{"compound": "stannite Cu2ZnSiTe4", "space_group": "I-42m", "method": "r2SCAN", "lattice contribution to the thermal conductivity at room temperature, maximized over direction (Boltzmann equation, r2SCAN functional) [W/m-K]": 9.20, "r2SCAN isotope effect P = (κ_pure − κ_nat)/κ_nat on the lattice thermal conductivity at room temperature [%]": 2.6}
{"compound": "Ga2Te2S", "space_group": "Cc", "method": "r²SCAN+rVV10", "lattice contribution to the thermal conductivity at room temperature, maximized over direction (Boltzmann equation, r2SCAN functional) [W/m-K]": 5.94}
{"compound": "BeGeP2", "space_group": "I-42d", "method": "r2SCAN", "lattice contribution to the thermal conductivity at room temperature, maximized over direction (Boltzmann equation, r2SCAN functional) [W/m-K]": 69.90}
{"compound": "rhombohedral barium titanate", "method": "r2SCAN", "lattice contribution to the thermal conductivity at room temperature, maximized over direction (Boltzmann equation, r2SCAN functional) [W/m-K]": 7.53}
{"compound": "Ta2Te9", "space_group": "No. 2", "method": "r²SCAN+rVV10", "lattice contribution to the thermal conductivity at room temperature, maximized over direction (Boltzmann equation, r2SCAN functional) [W/m-K]": 1.88}
{"compound": "Ca2Ni3O8", "space_group": "No. 12", "method": "r²SCAN+rVV10", "lattice contribution to the thermal conductivity at room temperature, maximized over direction (Boltzmann equation, r2SCAN functional) [W/m-K]": 23.83}
{"compound": "lithium aluminate", "space_group": "No. 92", "method": "r2SCAN", "lattice contribution to the thermal conductivity at room temperature, maximized over direction (Boltzmann equation, r2SCAN functional) [W/m-K]": 21.59}
{"compound": "cubic cadmium sulfide", "space_group": "No. 216", "method": "r2SCAN", "lattice contribution to the thermal conductivity at room temperature, maximized over direction (Boltzmann equation, r2SCAN functional) [W/m-K]": 15.21}
{"compound": "ScAlO3 perovskite", "space_group": "Pnma", "method": "r2SCAN", "lattice contribution to the thermal conductivity at room temperature, maximized over direction (Boltzmann equation, r2SCAN functional) [W/m-K]": 12.66}
{"compound": "Mg2Ge2AsP3", "space_group": "No. 5", "method": "r²SCAN+rVV10", "lattice contribution to the thermal conductivity at room temperature, maximized over direction (Boltzmann equation, r2SCAN functional) [W/m-K]": 17.90}
{"compound": "chalcopyrite ZnSnP2", "space_group": "I-42d", "method": "r2SCAN", "lattice contribution to the thermal conductivity at room temperature, maximized over direction (Boltzmann equation, r2SCAN functional) [W/m-K]": 38.85}
{"compound": "ZrSnO4", "space_group": "No. 13", "system": "temperature: 300", "method": "r2SCAN", "lattice contribution to the thermal conductivity at room temperature, maximized over direction (Boltzmann equation, r2SCAN functional) [W/m-K]": 14.12, "κ_L (avg., isotopically pure, 300 K, r2SCAN-BTE) [W/m-K]": 12.60, "Γ_4ph/Γ_total of heat-carrying phonons at room temperature (r2SCAN, BTE) [%]": 2.6, "phonon mean free path at 50% cumulative lattice thermal conductivity at room temperature (BTE, r2SCAN) [nm]": 46.8, "lattice thermal conductivity along the a axis at room temperature from the Boltzmann transport equation with r2SCAN [W/m-K]": 13.83, "κ_ph(300 K) parallel to b from the Peierls–Boltzmann equation at the r²SCAN level [W/m-K]": 10.02}
{"compound": "Ga2AlAsSe3", "space_group": "No. 8", "method": "r2SCAN", "lattice contribution to the thermal conductivity at room temperature, maximized over direction (Boltzmann equation, r2SCAN functional) [W/m-K]": 15.04}
{"compound": "AgMg2InS4", "space_group": "No. 31", "system": "temperature: 300", "method": "r²SCAN+rVV10", "lattice contribution to the thermal conductivity at room temperature, maximized over direction (Boltzmann equation, r2SCAN functional) [W/m-K]": 2.85, "κ_L (avg., isotopically pure, 300 K, r2SCAN-BTE) [W/m-K]": 2.37, "four-phonon contribution to the total scattering rate of heat-carrying phonons at room temperature (dispersion-corrected r2SCAN) [%]": 21.7, "phonon mean free path at 50% cumulative lattice thermal conductivity at room temperature (BTE, r2SCAN) [nm]": 52.6, "lattice thermal conductivity along the a axis at room temperature from the Boltzmann transport equation with r2SCAN [W/m-K]": 2.85, "κ_ph(300 K) parallel to b from the Peierls–Boltzmann equation at the r²SCAN level [W/m-K]": 1.98}
{"compound": "MgZn3Te4", "space_group": "No. 121", "method": "r2SCAN", "lattice contribution to the thermal conductivity at room temperature, maximized over direction (Boltzmann equation, r2SCAN functional) [W/m-K]": 12.74}
{"compound": "Ba3P14", "space_group": "P21/c", "method": "r2SCAN", "lattice contribution to the thermal conductivity at room temperature, maximized over direction (Boltzmann equation, r2SCAN functional) [W/m-K]": 0.85}
{"compound": "ilmenite-type ZnGeO3", "space_group": "R-3", "method": "r²SCAN+rVV10", "lattice contribution to the thermal conductivity at room temperature, maximized over direction (Boltzmann equation, r2SCAN functional) [W/m-K]": 11.66}
{"compound": "Sr3CaHf4O12", "space_group": "Pm", "method": "r2SCAN", "lattice contribution to the thermal conductivity at room temperature, maximized over direction (Boltzmann equation, r2SCAN functional) [W/m-K]": 4.01}
{"compound": "Zn2GeSiAs4", "space_group": "I-4", "method": "r2SCAN", "lattice contribution to the thermal conductivity at room temperature, maximized over direction (Boltzmann equation, r2SCAN functional) [W/m-K]": 19.42}
{"compound": "Mg2CdZn2S5", "space_group": "No. 119", "method": "r²SCAN+rVV10", "lattice contribution to the thermal conductivity at room temperature, maximized over direction (Boltzmann equation, r2SCAN functional) [W/m-K]": 10.67}
{"compound": "ZnAl4As4Se", "space_group": "R3m", "method": "r²SCAN+rVV10", "lattice contribution to the thermal conductivity at room temperature, maximized over direction (Boltzmann equation, r2SCAN functional) [W/m-K]": 29.07}
{"compound": "Ba3In2O6", "space_group": "I4/mmm", "method": "r2SCAN", "lattice contribution to the thermal conductivity at room temperature, maximized over direction (Boltzmann equation, r2SCAN functional) [W/m-K]": 2.61}
{"compound": "CdZn4Se5", "space_group": "No. 82", "system": "temperature: 300", "method": "r²SCAN+rVV10", "lattice contribution to the thermal conductivity at room temperature, maximized over direction (Boltzmann equation, r2SCAN functional) [W/m-K]": 8.36, "κ_L (avg., isotopically pure, 300 K, r2SCAN-BTE) [W/m-K]": 8.29, "Γ_4ph/Γ_total of heat-carrying phonons at room temperature (r2SCAN, BTE) [%]": 15.0, "phonon mean free path at 50% cumulative lattice thermal conductivity at room temperature (BTE, r2SCAN) [nm]": 192.2, "lattice thermal conductivity along the a axis at room temperature from the Boltzmann transport equation with r2SCAN [W/m-K]": 8.36, "κ_ph(300 K) parallel to b from the Peierls–Boltzmann equation at the r²SCAN level [W/m-K]": 8.36}
{"compound": "KDyCdTe3", "space_group": "No. 63", "method": "r²SCAN+rVV10", "lattice contribution to the thermal conductivity at room temperature, maximized over direction (Boltzmann equation, r2SCAN functional) [W/m-K]": 1.49}
{"compound": "Pb3TiO5", "space_group": "No. 4", "method": "r2SCAN", "lattice contribution to the thermal conductivity at room temperature, maximized over direction (Boltzmann equation, r2SCAN functional) [W/m-K]": 1.27}
{"compound": "KGaSb4", "space_group": "Pnma", "method": "r2SCAN", "lattice contribution to the thermal conductivity at room temperature, maximized over direction (Boltzmann equation, r2SCAN functional) [W/m-K]": 2.97}
{"compound": "PrVO4", "space_group": "P21/c", "method": "r2SCAN", "lattice contribution to the thermal conductivity at room temperature, maximized over direction (Boltzmann equation, r2SCAN functional) [W/m-K]": 2.69}
{"compound": "anosovite-type tantalum(V) nitride", "method": "r2SCAN", "lattice contribution to the thermal conductivity at room temperature, maximized over direction (Boltzmann equation, r2SCAN functional) [W/m-K]": 16.57}
{"compound": "SbSiSe", "space_group": "No. 2", "method": "r²SCAN+rVV10", "lattice contribution to the thermal conductivity at room temperature, maximized over direction (Boltzmann equation, r2SCAN functional) [W/m-K]": 9.61}
{"compound": "BiTiO4", "space_group": "P-1", "method": "r2SCAN", "lattice contribution to the thermal conductivity at room temperature, maximized over direction (Boltzmann equation, r2SCAN functional) [W/m-K]": 3.29}
{"compound": "monoclinic zirconium molybdate", "space_group": "No. 15", "method": "r2SCAN", "lattice contribution to the thermal conductivity at room temperature, maximized over direction (Boltzmann equation, r2SCAN functional) [W/m-K]": 2.64}
{"compound": "AgGa3As2Te2", "space_group": "P-4m2", "method": "r²SCAN+rVV10", "lattice contribution to the thermal conductivity at room temperature, maximized over direction (Boltzmann equation, r2SCAN functional) [W/m-K]": 3.17}